Computed values

[DFT (PBEsol)] Zr2N2Se (P6_3/mmc), under 12 GPa pressure: frequency of the lowest Γ-point optical mode (negative values denote imaginary frequencies) = 88.86 cm-1